Compound, Space group, Case, Functional, Remark, Result
KNaTiO3 (potassium sodium titanium oxide), C2/c, hole carriers, HSE06 + SOC, -, maximum PF/τ at 300 K 9.3 ×10¹⁰ W/(m K² s); maximum PF/τ at 600 K 24 ×10¹⁰ W/(m K² s); maximum PF/τ at 900 K 33 ×10¹⁰ W/(m K² s)
CuScHfSe4 (copper scandium hafnium selenide), Imma, hole carriers, r2SCAN + SOC, "The undoped crystal's own electrons and holes change the coefficient by 10 μV/K or more up to 10¹⁹ per cm³ at 300 K, up to 10²⁰ at 600 K and up to 10²⁰ at 900 K, and the second set's often at heavier doping and lower temperature too. Those values, of which some even have their sign reversed, hang on the gap, and on giving electrons and holes the same relaxation time. r2SCAN usually makes a gap too narrow. HSE06 gives these bands a gap of 0.47 eV", thermopower at 600 K for a doping level of 1e+18 cm⁻³ -1 μV K⁻¹; thermopower at 600 K for a doping level of 1e+19 cm⁻³ 40 μV K⁻¹; thermopower at 600 K for a doping level of 1e+20 cm⁻³ 158 μV K⁻¹; thermopower at 600 K for a doping level of 1e+21 cm⁻³ 78 μV K⁻¹
Ba4Cu2O7, P21/c, at 600 K, r²SCAN, -, median free path of the heat carriers 25 nm; median phonon group velocity (heat-carrying modes) 2.5 km/s; median relaxation time of heat-carrying phonons 8.4 ps
BaGeB2Se6, P1, electrons, r2SCAN + SOC, -, thermopower at 900 K for a doping level of 1e+18 cm⁻³ -753 μV K⁻¹; thermopower at 900 K for a doping level of 1e+19 cm⁻³ -555 μV K⁻¹; thermopower at 900 K for a doping level of 1e+20 cm⁻³ -356 μV K⁻¹; thermopower at 900 K for a doping level of 1e+21 cm⁻³ -154 μV K⁻¹